| Compound | Symmetry | Functional | Result |
|---|---|---|---|
| tetragonal ScAlSi$_2$ | I$\bar{4}$m2 | DFT (r2SCAN) | n(Sc 3d) per atom summed over filled states 2.3; centroid of the occupied Sc 3d PDOS (E$_F$ = 0) -2.84 eV; n(Al 3p) per atom summed over filled states 2.1; centroid of the occupied Al 3p PDOS (E$_F$ = 0) -5.16 eV; n(Si 3p) per atom summed over filled states 2.8; centroid of the occupied Si 3p PDOS (E$_F$ = 0) -4.11 eV |
| CaLa3Ir | C2 | DFT (r2SCAN) | DOS at the Fermi level 0.96 per eV per atom |
| NiGe4 | I4/mmm | DFT (r2SCAN) | Ni–Ge nearest-neighbor distance 2.46 angstrom |
| orthorhombic MgZn$_4$Al | Immm | DFT (r2SCAN) | imaginary part of the interband dielectric function at 0.5 eV 52; imaginary part of the interband dielectric function at 0.75 eV 36; imaginary part of the interband dielectric function at 1 eV 38; imaginary part of the interband dielectric function at 1.25 eV 38; imaginary part of the interband dielectric function at 1.5 eV 38; imaginary part of the interband dielectric function at 2 eV 27 |